Formula  Space group  System  Functional  Remark  Result
ZnGaInO<sub>4</sub>  #10  vacancy-Sn pair (V<sub>In</sub>–Sn<sub>In</sub>), Ga and Zn ordered in rows, charge -2, on the In site with 6 O at 2.15 to 2.21 Å and the In site with 6 O at 2.17 to 2.23 Å  r2SCAN  such values missed their lab check, which had only other elements  initial-state In 3d binding-energy shift from the perfect crystal (one atom 2.8 Å from the defect's centre, the lower in value of 2 sorts there) -0.72 eV; initial-state In 3d binding-energy shift from the perfect crystal (one atom 2.8 Å from the defect's centre, the higher in value of 2 sorts there) -0.63 eV; initial-state In 3d binding-energy shift from the perfect crystal (one atom 4.2 Å from the defect's centre) -0.85 eV; initial-state In 3d binding-energy shift from the perfect crystal (one atom 4.3 Å from the defect's centre) -0.96 eV; initial-state In 3d binding-energy shift from the perfect crystal (one atom 4.9 Å from the defect's centre) -0.95 eV
gaseous Si(CF3)4  -  name: tetrakis(trifluoromethyl)silane  ωB97M-V//ωB97X-D3(BJ)  not checked against measurements  anion vertical detachment energy 3.25 eV
NaCl-type ZrAs  -  r2SCAN structure  r2SCAN+SOC  the lattice has imaginary phonons at 295 K in one or more functionals  mean Fermi velocity 7.86 ×10⁵ m/s
gas-phase dissociative ionization e⁻ + Ru(CO)3(thf) → Ru(CO)2(thf) + CO⁺ + 2 e⁻  -  thf: tetrahydrofuran  ωB97M-V//ωB97X-D3(BJ)  not checked against measurements  thermochemical threshold energy at 0 K 15.68 eV
cleavage of the Si–Ge bond by aqueous F⁻ in the SiH<sub>3</sub>-GeH<sub>3</sub> cluster model of SiGe  -  3 further explicit waters, etchant at 1 mol/L, associative path  r2SCAN-D4/SMD//B3LYP-D4  this method missed its lab check; ωB97M-V's barriers for Ge and SiGe are far above those from measured etch rates  Gibbs energy barrier at 25 °C (largest rise from the reactants or any minimum reached first) 67.0 kJ/mol; log10 of the Eyring rate per bond in s⁻¹ (25 °C, 1 mol/L of etchant) 1.0
substitutional Mn at the Al site of the Σ5 (310)[001] symmetric tilt grain boundary in CsCl-type IrAl  -  one solute atom per 0.85 nm²  r2SCAN  not checked against measurements  Rice-Wang change in the work of separation per solute atom (negative if embrittling) (solute at its most stable site on either fracture surface) 0.30 eV; change in the work of separation per area (solute at its most stable site on either fracture surface) 0.06 J/m²; free-surface segregation energy from a substitutional site in bulk IrAl (negative if bound) (solute at its most stable site on either fracture surface) 0.25 eV
an isolated pair of neutral Cr and Ba atoms  -  lowest electronic state found, classical scattering by the repulsive part of the potential, by centre-of-mass energy  scalar-relativistic LDA  not checked against measurements  momentum-transfer cross section (at 100 eV) 4.38 Å²; momentum-transfer cross section (at 300 eV) 2.75 Å²; momentum-transfer cross section (at 1000 eV) 1.48 Å²; momentum-transfer cross section (at 3000 eV) 0.780 Å²
oxygen vacancy in 1:3:6 amorphous In-Ga-Zn oxide (In:Ga:Zn cation ratio)  -  154-atom sample no. 1  HSE06  a learned potential made the glass; not checked against measurements  long-range migration barrier from the deepest site (charge +2) 1.78 eV
non-crystalline In<sub>2</sub>O<sub>3</sub>  -  O atom (bonded to 4 In at 2.14 to 2.28 Å), defect-free, quenched sample 1  r2SCAN  such values missed their lab check; a learned potential made the glass  quadrupole coupling C_Q of ¹⁷O -1.59 MHz; field-gradient asymmetry η 0.49
a regular O atom near the interface of amorphous HfO2 on amorphous InGaZnO4  -  0.7 Å into the amorphous InGaZnO4 from interface 1, total charge +1, reaction: O-H → H on another O, sought towards the channel's middle  HISS + transition-state theory with a kT/h prefactor  one path at one site in one model; not checked against measurements  log10 of the zero-point-corrected forward rate per second (at 125 °C) 4.4; log10 of the zero-point-corrected forward rate per second (at 400 °C) 8.1; log10 of the zero-point-corrected reverse rate per second (at 125 °C) 5.0; log10 of the zero-point-corrected reverse rate per second (at 400 °C) 8.5
w-AlN:Nd with Nd at 16.7% of cation sites  -  stress-free, one quasi-random Al40Nd8N48 cell, lowest unconstrained path found for polarization reversal in 48 formula units  LDA  not checked against measurements; the saddle is unconfirmed  switching barrier 72.5 meV per formula unit
4H-SiC  P63mc  interstitial Fe, 4H polytype, charge +2  r2SCAN  -  distance from Fe to Si (the 3 nearest Si) 2.11 Å; stretching force constant between Fe and Si (the 3 nearest Si) 13.4 eV/Å²; distance from Fe to C (the 3 nearest C) 2.13 Å; stretching force constant between Fe and C (the 3 nearest C) 5.8 eV/Å²; distance from Fe to C (the 4th to 6th nearest C) 2.18 Å; stretching force constant between Fe and C (the 4th to 6th nearest C) 3.8 eV/Å²
interstitial H in amorphous In-Ga-Zn-O with an In:Ga:Zn atomic ratio of 1:1:4  -  mean over O sites bonded to 2 In + 1 Zn  r2SCAN  a learned potential made the glass; not checked against measurements  energy relative to the average O site (charge +1) -0.26 eV
an extra Sn atom in hydrogenated amorphous silicon nitride (SiN:H) with 20% H  -  charge 0, mean over cells  r2SCAN  the glass is a bond-switching model; the guest binds to a flaw of the glass in some cells  Bader charge of Sn (at the start of migration) 1.10 e; net spin moment (at the start of migration) 0 μB; distance from Sn to its nearest atom (at the start of migration) 1.79 Å; strain energy of the glass (at the start of migration) 4.95 eV
amorphous SiO<sub>2</sub> film surface with an areal OH density of 4.1/nm²  -  reaction Ru(dmbd)(CO)3 → Ru(dmbd)(CO)2* + CO (Ru(dmbd)(CO)3 = tricarbonyl(2,3-dimethylbutadiene)ruthenium) at a full inhibitor layer of (dimethylamino)trimethylsilane (bound by SiMe3(NMe2) + H* → SiC3H9* + C2H7N; 2.8 per nm²), less one molecule per cell,, 1.45 nm² cell, gas at 10 Pa  transition-state theory on r2SCAN+rVV10  not checked against measurements; a spectator ligand has slipped on or left its metal; from a constrained structure, not a true saddle; one patch of a glass that a learned potential made; the constraint may raise the top; the slab has a lower form; the true top may be higher; with estimated vibrations  log10 of the net rate per site in s⁻¹, ignoring competing reactions (150 °C) -30.8; log10 of the net rate per site in s⁻¹, ignoring competing reactions (250 °C) -25.6; log10 of the net rate per site in s⁻¹, ignoring competing reactions (350 °C) -22.0
MoOI<sub>2</sub> adsorbed on Si-precovered Mo(110) with 14.3 Si atoms per nm²  -  1.12 nm² cell  rev-vdW-DF2  this method missed its lab check on clean surfaces; the surface itself rearranges; an adsorbed state may be short-lived  change in adsorption energy from the clean surface (positive if weaker) 2.48 eV